{"formula": "Nb2WSi2 (101)", "sg": "No. 127", "case": "9.3 Å thick", "xc": "r²SCAN", "DOS within ~0.2 eV of EF [states/eV per atom]": 0.576}
{"formula": "H8CdC4N6S4", "sg": "No. 2", "case": "neutral sulfur antisite on the carbon site (SC) (2-fold site), 46 atoms/cell", "xc": "B1WC", "calculated largest gap near EF [eV]": 3.077, "calculated energy of the lowest unoccupied state relative to the highest occupied state [eV]": 3.077}
{"formula": "CaRh6As4", "sg": "No. 187", "case": "substitutional bismuth impurity at the arsenic site (BiAs) (9-fold site), 1/12 substitution", "xc": "HSE03", "DOS within ~0.4 eV of EF [states/eV per atom]": 0.382}
{"formula": "Rb4CuAu3O8", "sg": "Cm", "xc": "HSE06", "remark": "doubtful: two programs disagree under PBEsol", "calculated energy band gap [eV]": 2.45}
{"formula": "NaTmS2O8 (010)", "sg": "No. 11", "case": "10.3 Å thick", "xc": "PBEsol", "surface energy γ [J/m2]": 0.32}
{"formula": "zinc-blende HgSe", "case": "substitutional nickel impurity at the mercury site (NiHg), 1/16 substitution", "xc": "SCAN+rVV10", "remark": "doubtful: it includes the strain energy of another functional's geometry", "energy of substitution [eV]": 0.39}
{"formula": "CsNa2TaS4 (100)", "sg": "No. 121", "case": "7.2 Å thick", "xc": "TM", "remark": "doubtful: it includes the strain energy of another functional's geometry", "surface energy γ [J/m2]": 0.25}
{"formula": "LaPtPdAl2", "sg": "P4/nmm", "case": "(100) surface, 8.7 Å film", "xc": "r²SCAN", "DOS within ~0.2 eV of EF [states/eV per atom]": 0.691}
{"formula": "Rh3S8", "sg": "R-3", "case": "neutral S interstitial, 33-atom cell", "xc": "BEEF-vdW", "DOS within ~0.4 eV of EF [states/eV per atom]": 0.374}
{"formula": "Sc5SbBi4", "sg": "No. 71", "xc": "HSE06", "DOS within ~0.4 eV of EF [states/eV per atom]": 0.133}
{"formula": "ZnCu2Al2Te6", "sg": "P1", "xc": "PET-OMat-S (machine-learned potential)", "isotropic shear modulus μ (Hill approximation) [GPa]": 11.00, "Young's modulus E in the Hill approximation [GPa]": 29.47, "ω_max(Γ) of the simulation cell [cm⁻¹]": 302.3, "alloy formation enthalpy from the R3 parent compounds Zn3Al2Te6 and Cu3Al2Te6 [meV atom⁻¹]": 9.997, "νH": 0.340, "vL (polycrystal) [km/s]": 2.949}
{"formula": "LaRh", "sg": "No. 11", "xc": "r²SCAN", "bulk modulus K [GPa]": 79}
{"formula": "BaPbF6", "sg": "No. 166", "case": "substitutional oxygen impurity at the fluorine site (OF), 8.33% O-doped", "xc": "r²SCAN", "total spin moment per cell [Bohr magnetons]": 1, "maximum spin magnetic moment on a single atom [Bohr magnetons]": 0.910}
{"formula": "PdGeS2Te", "sg": "No. 12", "xc": "vdW-DF-cx", "cell volume per atom [Å3/atom]": 23.4}
{"formula": "In8Se3S", "sg": "No. 8", "xc": "HSEsol", "calculated energy band gap [eV]": 0.00}
{"formula": "CaLa2Ni4Ga2", "sg": "No. 12", "xc": "PET-OMat-S (machine-learned potential)", "heat of formation [eV per atom]": -0.46}